DFT results

At the DFT (r2SCAN) level, Y4TiN5 (I4) shows a cell volume per atom of 14 A^3/atom.
At the r²SCAN+rVV10 level, PbY2Te4 (P2/m) shows an E_f of -1.3 eV/atom.